DFT results

Compound; System; Functional; Remark; Infrared intensity per cell for polarization perpendicular to the surface [km/mol]
otherwise H-covered Si(001)-2×1; band of the bend of GeH bonded to Ge and two Si (2 modes per cell) at the reacting site after the step GeH4(g) → GeH3* + H* (at the two atoms of one dimer (bare Ge and bare Ge)), 2.4 nm² cell; rev-vdW-DF2; "not checked against measurements; the product may have lower forms"; 0.4
amorphous SiO2 surface with 4.1 OH groups per nm²; "band of the bend of OH bonded to Si (mixed with the Si-O stretch of OH bonded to Si; motion of the slab's own bonds; the higher in wavenumber of 2 such; one mode per cell) at the reacting site before the step O-H* + SiH2I2 → O-SiH2I* + HI, 1.5 nm² supercell"; r2SCAN+rVV10; "not checked against measurements; one small patch, and a learned potential made the glass; less sure, as it couples to atoms that were held"; 79